formula	symmetry	system	functional	remark	result
vacuum-separated Hf0.5Zr0.5O2 (101) slab containing 8 cation planes and constructed from the non-centrosymmetric orthorhombic structure (space group Pca2_1)	-	[001] polar axis, alternating Hf/Zr cation planes, F⁻ adsorption on the positive face and F-for-O substitution on the negative face, 3 of each per 74 Å² (1×2) cell	r2SCAN+rVV10	not checked against measurements	expansion (+) or contraction (−) of the 7–8 cation layer spacing relative to bulk (numbering starts at the face the polarization points toward) -7.0 %
initially bare monoclinic HfO2(-111), after adsorbing 10.7 HBr per nm²	-	1.31 nm² cell	r2SCAN+rVV10	a rebuilt layer, which a real surface needn't reach	avg. Bader partial charge, added H on 1 O 0.63 e; average H-O distance for added H with 1 bonded O neighbors 1.002 Å
HBr adsorbed on the clean W(110) surface	-	coverage 0.88 per nm², reacted: split into Br (on W) and H (on W), 1 Br-H bond opened	RPBE	the same calculation in r2SCAN+rVV10 missed its lab check; other products may be lower	reactive adsorption energy from the gas (negative if exothermic) -2.38 eV
B1 Ni1 Ta1	Cmcm, No. 63	at the r2SCAN equilibrium geometry, lattice constants ordered c < a < b	r2SCAN + SOC	-	average Fermi velocity 4.22 ×10⁵ m/s
gas-phase ion-pair process e⁻ + MoO(OH)2 → MoO(OH)⁺ + OH⁻ + e⁻	-	-	B2GP-PLYP-D3(BJ)//ωB97X-D3(BJ)	not checked against measurements; a ground state's spin is unsure	thermochemical reaction threshold ΔE(0 K) 10.52 eV
SiH2(OH)-Si(OH)3 + HO2⁻ reaction in water (Si–Si bond oxidation, silicon cluster model)	-	3 addl. explicit H2O, 1 M etchant, alt. path (not lowest found), stepwise oxidation	ωB97M-V/SMD//B3LYP-D4	this method missed its lab check	Gibbs free energy barrier at 25 °C (largest rise from the reactants or any preceding minimum) 41.7 kJ mol⁻¹
SrTiO3 in the amorphous state	-	reaction Sr-O + H2O → Sr-OH + H-O of one molecule with one Sr-O bond, attack at Sr in 7-fold O coordination, breaking a typical 2.59 Å bond to O, which has 1 Ti and 3 Sr nearest neighbors and bond angles of 106°, 110° and 118° with that bond	rev-vdW-DF2 on r2SCAN+rVV10 geometries	barely checked against measurements; a learned potential made the glass; other bonds change too; probably about 0.2 eV too low, to judge by coupled cluster on molecules; the search is unsure in glasses with a metal; the attacked bond doesn't fully break	barrier height ΔE‡ relative to the infinitely separated molecule and glass 0.31 eV; E_a (from the molecule's lowest state next to the bond) 0.37 eV
isolated neutral Al–Re diatomic system	-	lowest-energy state found, μ > 0 for Re(δ+) polarity	scalar-relativistic r2SCAN	-	electric dipole moment at an internuclear distance of 1.2 Å 2.03 D; electric dipole moment at an internuclear distance of 1.3 Å 1.97 D; electric dipole moment at an internuclear distance of 1.4 Å -0.56 D; electric dipole moment at an internuclear distance of 1.5 Å -0.07 D; electric dipole moment at an internuclear distance of 1.6 Å 0.22 D; electric dipole moment at an internuclear distance of 1.8 Å 0.49 D
gas-phase bond fission of SbOBr yielding SbO + Br	-	-	ωB97M-V//ωB97X-D3(BJ)	not checked against measurements	bond dissociation energy at 0 K 2.76 eV
gas-phase reaction SiCl3(NC4H8) → SiCl3 + NC4H8	-	NC4H8: pyrrolidino	r2SCAN-D4//PBE0-D3(BJ)	not checked against measurements	bond dissociation enthalpy at 298 K 363.2 kJ mol⁻¹
Mo(110) (clean surface)	-	reaction HfCl4 → HfCl3* + Cl* at a full inhibitor layer of butylphosphonic acid (bound by BuPO3H2 → PC4H10O3* + ½ H2; 5.9 per nm²), supercell area 1.54 nm², p_gas = 10 Pa	transition-state theory on optB88-vdW//r2SCAN+rVV10	not checked against measurements; a higher saddle may lie on the way; a product has no bond to the surface, and might desorb; an inhibitor lifts off the surface, over an unknown barrier; from a constrained structure, not a true saddle; includes a rearrangement of the surface; the inhibitors move aside, over an unknown barrier; the top may be a constrained point on the way into the layer; with estimated vibrations	log10 of the reverse rate constant in s⁻¹ at 250 °C -0.4
amorphous In-Ga-Zn oxide (In:Ga:Zn = 2:1:2)	-	O atom (neighbours Zn at 1.96 Å (which has 4 O), In at 2.08 Å (5 O), In at 2.09 Å (6 O); 3.01 Å from the defect) at an O vacancy (charge 0; the missing O was bonded to 1 In and 2 Ga; nearest metals Ga at 1.6 Å, Ga at 1.6 Å, In at 2.7 Å, Ga at 3.2 Å and Zn at 3.3 Å), 1 eV broadening, energy scale calibrated to ZnO's measured peak	r2SCAN with a full core hole	not checked against measurements; a learned potential made the glass	O K-edge XAS peak cross-section (1st of 2 peaks) 0.78 Mb; O K-edge XAS intensity at the top of peak 2 of 2 (as a cross section) 0.93 Mb
low-density a-InGaZnO4 model with ρ = 5.53 g·cm⁻³	-	In atom (neighbours O at 2.03, 2.11, 2.21, 2.24 and 2.27 Å; nearest metal Ga at 2.91 Å; 4.86 Å from the defect) at an O vacancy (charge +1; the missing O was bonded to 1 In, 1 Ga and 1 Zn; nearest metals In at 2.3 Å, Zn at 2.3 Å, Ga at 2.6 Å, Zn at 3.2 Å and Zn at 3.4 Å)	r2SCAN	not checked against measurements; a learned potential made the glass; it may ionize in a larger cell; this method's Ga and In couplings were 30 to 70% too small in two measured radicals; the isotropic part lacks core polarization	Fermi contact term for ¹¹⁵In 97.0 MHz; smallest-magnitude eigenvalue of the In-115 hyperfine matrix 95.0 MHz; principal ¹¹⁵In hyperfine coupling constant of intermediate magnitude 96.0 MHz; ¹¹⁵In hyperfine interaction along the principal axis of strongest coupling 101 MHz
gas-phase dissociative ionization e⁻ + GeH3(NMe2) → GeH3 + NMe2⁺ + 2 e⁻	-	-	r2SCAN-D4//ωB97X-D3(BJ)	not checked against measurements; a ground state's spin is unsure; the ion is taken intact, though it has a lower isomer	thermochemical reaction threshold ΔE(0 K) 11.33 eV
Ga2O3 in the amorphous state	-	O atom (bonded to 3 Ga; 3.37 Å from the defect) at an O vacancy holding two H (charge 0; as two H on metals; the missing O was bonded to 4 Ga; nearest metals Ga at 1.8 Å, Ga at 2.1 Å, Ga at 2.2 Å, Ga at 2.3 Å and Ga at 3.2 Å)	r2SCAN	not checked against measurements; a learned potential made the glass; with the core hole its sign may differ	O 1s BE shift (initial state only) vs. mean O BE of the defect-free film -0.10 eV; initial-state O 1s core-level shift (CLS) from the same atom's binding energy in the pristine structure 0.18 eV
wurtzite GaN	P63mc, No. 186	H_i-In_Ga complex, charge +1, Cs symmetry, local vibrational mode: the 4th highest of 6, mostly of atoms other than the defect's H, in a phonon gap	r2SCAN	-	fraction of the mode's kinetic energy on one N atom 1.03 Å from the defect H atom 0.76